Calculated properties

hydroxylated m-ZrO2(-111) slab with 4.5 bridge-bonded OH per nm² of surface, O atom (bonded to H and O, and to Zr of the surface; donating an H bond to O) of intact adsorbed H2O2, at a coverage of 0.75/nm²
functional: r²SCAN ΔSCF on r²SCAN+rVV10 geometries
remark: its lab check passed, but had no case like this; at best metastable, as a reacted form is lower; a bond of the surface opens; less sure, as electrons probably drifted into a level that the hole pulls down
binding energy Eb of the oxygen 1s level with respect to the vacuum level of the surface without adsorbates (calibrated to one measured line): 538.00 eV
EB(O 1s) − EB(substrate O 1s): 3.34 eV
final-state (screening) contribution to the O 1s binding energy shift from the substrate line: 1.24 eV

HfO2/SiO2 bilayer on (110) silicon, O atom (bonded to 3 Hf at 1.97 to 2.66 Å; 2.8 Å from the defect's centre; 2.5 Å into the amorphous HfO2 from the SiO2/HfO2 interface nearest the channel's upper face) at an O vacancy (charge 0; 2.9 Å into the amorphous HfO2 from the SiO2/HfO2 interface nearest the channel's upper face) in a stack
functional: HSE06 ΔSCF
remark: atoms' shifts narrowly missed their lab check; one small model of the interface; includes this model's interface dipole; not converged with the cell's size
EB(O 1s) − mean EB(O 1s, interior of defect-free a-SiO2 on the upper channel face): -2.22 eV

amorphous InGaZnO4 with a low mass density of 5.53 g cm⁻³, O atom (neighbours Ga at 1.76 Å (which has 4 O), Ga at 1.79 Å (4 O)), defect-free, melt-quenched sample 5, broadened by 1 eV, energy scale aligned to the experimental peak of ZnO
functional: LAK with a full core hole on r²SCAN geometries
remark: such values missed their lab check; a learned potential made the glass
E_onset (O K-edge, σ = 0.25 Mb): 531.25 eV
centroid energy of the O K-edge absorption spectrum between 528 and 548 eV: 538.26 eV
O K-edge XANES peak energy (peak 1 of 2): 534.4 eV
energy position of oxygen K-edge XANES peak 2 of 2: 543.8 eV

the reaction H2* → 2 H* on Rh(211) precovered with 7.5 O per nm², 1.07 nm² cell
functional: r²SCAN+rVV10//rev-vdW-DF2
remark: the same calculation in rev-vdW-DF2 missed its lab check on clean surfaces' barriers; any barrier to entering the layer is left out; the slab's lower magnetic state isn't used
transition-state energy referenced to the vapour-phase reactant: -0.50 eV

one Ir adatom on a diamond(111) surface whose top C atoms each carry one H
functional: transition-state theory on PBEsol
remark: the same calculation in r2SCAN+rVV10 missed its lab check on barriers; it has partly or wholly broken a bond of the surface; the prefactor is assumed, and may be tenfold off
hopping rate per path in the easiest direction at 25 °C: 2.1e-05 s⁻¹
hopping rate per path in the easiest direction at 100 °C: 0.084 s⁻¹
hopping rate per path in the easiest direction at 250 °C: 1200 s⁻¹
hopping rate per path in the easiest direction at 400 °C: 250000 s⁻¹

hydroxylated monoclinic HfO2(001), with 7.6 bridging OH per nm², reaction O-H* + O-Ta(NMe2)4* → (O)2Ta(NMe2)3* + HNMe2 (later ligand exchange; following O-H* + Ta(NMe2)5 → O-Ta(NMe2)4* + HNMe2; the grafted Ta is bonded to two O and one OH of the surface), 1.06 nm² cell
functional: r²SCAN+rVV10
remark: not checked against measurements; other bonds change too
energy of the separated products relative to the initial state: -0.04 eV
energy required to desorb the gaseous product: 0.90 eV

I-covered InP(110) at a coverage of 10.9 I atoms/nm², starting from the clean surface, in-plane supercell area: 1.47 nm2
functional: HSE06//r²SCAN+rVV10
remark: a rebuilt layer, which a real surface needn't reach; r2SCAN+rVV10 missed its lab check on level shifts
valence band maximum of the slab's upper half relative to vacuum: -6.07 eV
conduction band edge of the slab's upper half on the absolute (vacuum) scale: -4.98 eV

H interstitial near the amorphous HfO2/amorphous SiO2 interface, amorphous HfO2 layer, 1.8 Å away from interface 1, bonded to 1 oxygen when the charge is +1 and to 2 hafnium when it is -1
functional: TASK
remark: one site in one model; shallow levels aren't counted; its depth differs with its charge
equilibrium charge state for EF = E_VBM of a-HfO2: 1 e
stable charge state with the Fermi level at the conduction band minimum of a-HfO2: -1 e

cubic ordered In0.25Al0.75P in P-43m, No. 215, Li_In, ordered phase of the alloy, optimal growth conditions for incorporation, chemical potentials of -1.19 eV (Li) and -0.64 eV (In) relative to their elemental references
functional: r²SCAN with HSE06 band edges
remark: not checked against measurements
ΔEf(q = +3) with the Fermi energy at the VBM: 3.65 eV
ΔEf(q = -2) with the Fermi energy at the VBM: 4.23 eV
E_form (EF at midgap): 1.83 eV

4H-silicon carbide in No. 186, Mn at the C position, 4H, C k site, charge state +1, 2 unpaired electrons, off-site Mn (interstitial–vacancy-like), free-carrier scattering neglected, directionally averaged
functional: r²SCAN + T-matrix and Boltzmann transport
remark: this method missed its lab check on dopants that give free carriers; the defect's scattering is probably a little low; leaves out scattering by the defect's spin or reorientation; rough, as it's largely extrapolated to long waves
phonon thermal conductivity at 300 K and a defect density of 1 × 10²¹ cm⁻³: 66.6 W/(m·K)

the gas-phase dissociative electron attachment e⁻ + NbFCl4 → NbCl4⁻ + F
functional: CCSD(T)//ωB97X-D3(BJ)
remark: not checked against measurements; some of this molecule's thresholds have a large triples correction
reaction threshold energy from thermochemistry at 0 K: 1.97 eV

rutile titanium dioxide in P42/mnm, No. 136, Mo_Ti, total magnetic moment 0 μB for q = +2 and 1 μB for q = +1
functional: DD-r²SCAN
remark: depends on the cell's size; the host also self-traps holes; such values missed their lab check
emission FWHM at 0 K for hole capture in charge state +1: 0.49 eV

copper interstitial (Cu_i) in the vicinity of the Si(001)–SiO2 interface (structural model 2), 2.7 Å into the Si from interface 1, bonded to 1 O + 6 Si at charge +1, bonded to 1 O + 1 Si at charge -1
functional: DFT-HSE06
remark: one site in one model
net spin magnetic moment in charge state 0: 1 μ_B
shortest interatomic distance from the Cu atom to a bonded neighbour, Si, charge state 0: 2.363 Å
net atomic charge on the Cu atom from IAO population analysis, charge state 0: 0.71 e
largest Hirshfeld atomic magnetic moment, on Si, in charge state 0: 0.11 μ_B

magnesium oxide, Ti_Mg-Li_Mg pair, minimum-energy configuration at every charge state
functional: DFT-r2SCAN
remark: the supercell may bias an open shell's anisotropy; not checked against measurements
biaxial strain coefficient of the defect formation energy ((001) plane, tensile positive), lowest value over all orientations, charge state -1, Fermi energy at the valence-band edge: -66 meV/%
maximum dE_f/dε over defect orientations for biaxial tensile strain in the (001) plane, q = -1, EF at the VBM: -28 meV/%
strain derivative of the defect formation energy for uniaxial stress along [110] (tensile strain positive), charge state -1, EF at the VBM, minimum over defect orientations: -31 meV/%
max. dE_f/dε over orientations (uniaxial stress ∥ [110], tensile ε > 0, q = -1, EF = E_VBM): -11 meV/%

cubic zirconium carbide in Fm-3m, No. 225, Cr solute, chemical-potential range limited by precipitation of the pure elements or by vacancies forming spontaneously, without other compounds as competing phases
functional: optB86b-vdW on r²SCAN geometries
remark: not checked against measurements
equilibrium interstitial diffusion activation energy Q in the Zr-rich limit, measured from its lowest-energy site: 4.54 eV
equilibrium interstitial diffusion activation energy Q in the C-rich limit, measured from its lowest-energy site: 5.72 eV

gaseous RhCp(py), name: (cyclopentadienyl)(pyridine)rhodium
functional: binary-encounter-Bethe (BEB) theory on G0W0 levels//ωB97X-D3(BJ)
remark: not checked against measurements
⟨σ_ion v⟩ for Maxwellian electrons at kT_e = 2 eV: 1.8e-15 m³/s
⟨σ_ion v⟩ for Maxwellian electrons at kT_e = 3 eV: 1.1e-14 m³/s
⟨σ_ion v⟩ for Maxwellian electrons at kT_e = 5 eV: 5.7e-14 m³/s
⟨σ_ion v⟩ for Maxwellian electrons at kT_e = 10 eV: 2.5e-13 m³/s

SiH2CH3 adsorbed on Si-terminated C54-TiSi2(111) precovered with 10.3 CH3 per nm², 1.36 nm² cell
functional: rev-vdW-DF2
remark: the surface itself rearranges; the layer rearranges into a higher form than its reference, and a lower one may exist; the layer has a lower arrangement that the search missed; may include a further rebuilding of the surface
shortest Si-Si bond length at the adsorbate/surface interface: 2.46 Å
C-H bond length of the adsorbed species: 1.10 Å
C-Si bond length of the adsorbed species: 1.90 Å
Si-H bond length of the adsorbed species: 1.50 Å

Cl loss from MoOCl4* to give MoOCl3* and Cl* on the Si-terminated (112) facet of tetragonal-phase MoSi2 already carrying 5.6 I adatoms per nm², periodic surface cell of 1.24 square nanometres
functional: r²SCAN+rVV10//rev-vdW-DF2
remark: the same calculation in rev-vdW-DF2 missed its lab check on clean surfaces' barriers; the surface itself rearranges; the layer rearranges into a higher form than its reference, and a lower one may exist; the search may have missed a lower arrangement of the layer; it binds differently on the clean surface
change in apparent activation energy relative to the clean surface, both measured from the gas phase: 1.32 eV

non-crystalline In–Ga–Zn oxide with [In]:[Ga]:[Zn] = 2:3:1, O atom (bonded to 1 In, 2 Ga and 1 Zn; 2.79 Å from the defect) at an O vacancy with one H 4.2 Å away (charge -1; as H on metal; the missing O was bonded to 2 In and 2 Ga; the metals nearest to the vacant site are In at 1.6 Å, Zn at 1.8 Å, Ga at 1.9 Å, Ga at 3.1 Å and Ga at 3.6 Å)
functional: LAK on r²SCAN geometries
remark: such values missed their lab check; a learned potential made the glass; it may ionize in a larger cell; metals trap two of the electrons, and in HSE06 such forms are almost never as stable as charge +1
oxygen-17 quadrupolar coupling C_Q: -2.98 MHz

reaction IrCp(CO)2* → Ir(CO)2* + (Cp)* on Ir(211) precovered with 5.5 H per nm², periodic surface cell of 1.82 square nanometres
functional: harmonic transition-state theory on optB88-vdW//rev-vdW-DF2
remark: the same calculation in rev-vdW-DF2 missed its lab check on clean surfaces' barriers; an adsorbate's ring lies on the surface, and has nearly left its metal; the saddle is mainly another motion than the bond's breaking; may be too fast, as any rise to the separated fragments isn't counted
log10 of the forward rate coefficient in s⁻¹ at 200 °C: 11.7
log10 of the forward rate coefficient in s⁻¹ at 300 °C: 11.9
log10 of the forward rate coefficient in s⁻¹ at 400 °C: 12.1

CH3CH2I* → CH3CHI* + H* on Mo(110) precovered with 5.3 Br/nm², periodic surface cell of 1.12 square nanometres
functional: optB88-vdW//rev-vdW-DF2
remark: not checked against measurements; an adsorbed state may be short-lived
reaction energy at infinite separation of the adsorbed species: 2.12 eV

the aqueous cleavage of the Al-N bond of Al(OH)2(H2O)-NHAl(OH)2(H2O) (a cluster model of AlN) by H3PO4, 3 further explicit waters, etchant at 1 mol/L, a path on which the metal first binds the new group
functional: ωB97M-V/C-PCM//B3LYP-D4
remark: this method missed its lab check; includes the metal's uptake of water; the metal may hold too few waters; forms with a further bridge, which can be much lower, were left out
ΔG of the reactant complex vs. separated reactants (25 °C): -32.2 kJ mol⁻¹
ΔG‡(TS1) vs. separated reactants (Al–O formation, 25 °C): -23.4 kJ mol⁻¹
Gibbs free energy of the intermediate (bond intact, new non-water ligand on the metal) relative to the separated reactants at 25 °C: -74.5 kJ mol⁻¹
product-complex free energy at 25 °C, referenced to the free reactants: -120.5 kJ mol⁻¹

low-cristobalite SiO2(101) with 4.9 single silanol groups per square nanometre, reaction O-Cu(acac)* + N2H4 → O-Cu(NHNH2)* + Hacac (co-reactant's ligand exchange; following O-H* + Cu(acac)2 → O-Cu(acac)* + Hacac; the grafted Cu is bonded to one O of the surface), 1.63 nm² simulation cell
functional: r²SCAN+rVV10
TS bond length of the longer of the two Cu–O bonds that are cleaved: 2.53 Å
lower bound on the imaginary frequency of the transition state: 98 cm⁻¹

unsupported (001) nanosheet comprising 6 cationic layers of m-ZrO2 (P21/c), 2×1 cell, bare faces, 1 aluminum in place of zirconium and 1 fluorine in place of oxygen per 54 Å² cell, dopants in the first cation layer from the surface
functional: r²SCAN+rVV10
remark: not checked against measurements
Al solution energy with corundum Al2O3 and HF as sources and monoclinic ZrO2 and H2O as sinks: -1.464 eV per Al
ΔE_vac(doped) − ΔE_vac(undoped) with ΔE_vac taken as dopant-side face minus far face: 0.35 eV